First-principles data

* monoclinic AsPN2Cl4 (Cm, monoclinic): PBE+D3(BJ) mean distance between the arsenic site and the 2 closest atoms 1.748 Å